MoCl3 [Pm-3m], at 1 GPa | SCAN | average DOS within approximately ±0.2 eV of the Fermi level 1.113 states/eV per atom | ⟨v_F⟩ 3.704 10⁵ m/s
Nb2TaSiGe5 [C2, no. 5], -2.4% biaxial strain in the (001) plane | HSE06 | average DOS within approximately ±0.2 eV of the Fermi level 0.314 states/eV per atom | ΔE vs. the undeformed cell 23.02 meV/atom | average in-plane stress (tensile positive) -10.37 GPa
SnCd2STe2 [P-3m1, no. 164], on the lattice of SnGe2STe2 | LDA | average DOS within approximately ±0.2 eV of the Fermi level 0.171 states/eV per atom
S [I4/mmm, no. 139], at 2 GPa | rVV10 | average DOS within approximately ±0.2 eV of the Fermi level 0.341 states/eV per atom | ⟨v_F⟩ 8.432 10⁵ m/s
Ru4Pd4Ni [I4/mmm], +1% uniaxial strain along [001] | r2SCAN+rVV10 | average DOS within approximately ±0.2 eV of the Fermi level 1.435 states/eV per atom
W2TaSe6 [Cm, no. 8] | rev-vdW-DF2 | average DOS within approximately ±0.2 eV of the Fermi level 0.401 states/eV per atom
Cd2HgSe3 [I4/mmm] | HSE06 | average DOS within approximately ±0.2 eV of the Fermi level 0.179 states/eV per atom
CrMoIr2 [P2/m], on the lattice of CrFeIr2 | LDA | average DOS within approximately ±0.2 eV of the Fermi level 0.700 states/eV per atom
Fe2Ni3Pd4 [C2/m] | HISS | average DOS within approximately ±0.2 eV of the Fermi level 0.239 states/eV per atom | degree of spin polarisation around E_F -32.02 % | largest atomic spin magnetic moment 3.542 Bohr magnetons
IrSn4 [Ccce], +2% uniaxial strain along [001] | vdW-DF2 (remark: doubtful) | average DOS within approximately ±0.2 eV of the Fermi level 0.425 states/eV per atom
CuCo3Ni2 [Amm2] | HISS | average DOS within approximately ±0.2 eV of the Fermi level 0.279 states/eV per atom | degree of spin polarisation around E_F -28.37 % | largest atomic spin magnetic moment 2.226 Bohr magnetons
Ti4NbCu3 [P4/mmm, no. 123] | r2SCAN | average DOS within approximately ±0.2 eV of the Fermi level 0.947 states/eV per atom | degree of spin polarisation around E_F 4.67 % | largest atomic spin magnetic moment 0.796 Bohr magnetons
InSe2 [P-3m1, no. 164] | rev-vdW-DF2 | average DOS within approximately ±0.2 eV of the Fermi level 0.653 states/eV per atom | ⟨v_F⟩ 5.892 10⁵ m/s
ZrNbN [P4/nmm, no. 129] | r2SCAN | average DOS within approximately ±0.2 eV of the Fermi level 0.465 states/eV per atom | arithmetic mean of the Voigt and Reuss shear moduli 106.8 GPa | Hill Young's modulus E_H 273.7 GPa | elastic stiffness c11 319.5 GPa | elastic stiffness c12 144.6 GPa | elastic stiffness c13 139.5 GPa
CrNb2CN2 [I4/mmm, no. 139] | HSE06 | average DOS within approximately ±0.2 eV of the Fermi level 0.316 states/eV per atom | degree of spin polarisation around E_F 18.68 % | largest atomic spin magnetic moment 2.519 Bohr magnetons
TaTi3C2Ge2 [Pmm2, no. 25] | WC (remark: doubtful: the average over energy may be far from the value at the Fermi level itself, and can even change the other way) | average DOS within approximately ±0.2 eV of the Fermi level 0.571 states/eV per atom
Ta3Ru2CN4 [P3m1, no. 156] | r2SCAN | average DOS within approximately ±0.2 eV of the Fermi level 0.664 states/eV per atom
TiWO5 [Amm2, no. 38], -2% biaxial strain in the (010) plane | r2SCAN | average DOS within approximately ±0.2 eV of the Fermi level 0.073 states/eV per atom | average in-plane stress (tensile positive) -10.54 GPa
Zr3NbAl2C2 [P3m1, no. 156], +2% biaxial strain in the (0001) plane, other dimensions held | MS2 | average DOS within approximately ±0.2 eV of the Fermi level 0.374 states/eV per atom
Cu3O2 [R-3m, no. 166] | HSE06 | average DOS within approximately ±0.2 eV of the Fermi level 0.055 states/eV per atom | degree of spin polarisation around E_F -100 % | largest atomic spin magnetic moment 0.296 Bohr magnetons
Ir3Ni2 [I4/mmm, no. 139], on the lattice of Ir3Rh2 | MS-B86bl | average DOS within approximately ±0.2 eV of the Fermi level 1.397 states/eV per atom
HfTe [P4/nmm, no. 129] | r2SCAN+D3(BJ) | average DOS within approximately ±0.2 eV of the Fermi level 0.551 states/eV per atom | ⟨v_F⟩ 3.357 10⁵ m/s
RuWO5 [Amm2, no. 38], +1.5% biaxial strain in the (100) plane | PBEsol | average DOS within approximately ±0.2 eV of the Fermi level 0.237 states/eV per atom | ΔE vs. the undeformed cell 8.425 meV/atom | average in-plane stress (tensile positive) 7.222 GPa
Al4N2PAs [R3m, no. 160], +2.4% biaxial strain in the (11-20) plane | r2SCAN | average DOS within approximately ±0.2 eV of the Fermi level 0.077 states/eV per atom | ΔE vs. the undeformed cell 13.34 meV/atom | average in-plane stress (tensile positive) 5.572 GPa
MnPd4Cu3Ni [Fmm2, no. 42], at 6 GPa | HSE06 | average DOS within approximately ±0.2 eV of the Fermi level 0.237 states/eV per atom | degree of spin polarisation around E_F -11.20 % | largest atomic spin magnetic moment 4.181 Bohr magnetons
CoNi3Al4 [Pmmm, no. 47] | LDA | average DOS within approximately ±0.2 eV of the Fermi level 0.483 states/eV per atom
SnSi8C [R3m], -2.4% uniaxial strain along [11-20], other dimensions held | HSEsol | average DOS within approximately ±0.2 eV of the Fermi level 0.096 states/eV per atom | ΔE vs. the undeformed cell 4.967 meV/atom | longitudinal stress in uniaxial tension (+) or compression (−) -3.877 GPa
Ti2MoPt [P4/mmm, no. 123] | r2SCAN+SOC | average DOS within approximately ±0.2 eV of the Fermi level 0.688 states/eV per atom | ⟨v_F⟩ 3.301 10⁵ m/s
TiAg5 [Cmmm, no. 65], on the lattice of MnAg5 | r2SCAN (remark: doubtful) | average DOS within approximately ±0.2 eV of the Fermi level 0.535 states/eV per atom | degree of spin polarisation around E_F 21.55 %
Zr2WSi2 [P4/mbm, no. 127], +2.4% biaxial strain in the (001) plane, other dimensions held | TM | average DOS within approximately ±0.2 eV of the Fermi level 0.330 states/eV per atom | ΔE vs. the undeformed cell 26.53 meV/atom | average in-plane stress (tensile positive) 10.04 GPa
ZrTiGeSi3 [C2, no. 5] | LDA | average DOS within approximately ±0.2 eV of the Fermi level 0.348 states/eV per atom
Mg2Hg2S3Se [R-3m, no. 166], on the lattice of Mg2Sn2S3Se | PBEsol | average DOS within approximately ±0.2 eV of the Fermi level 0.231 states/eV per atom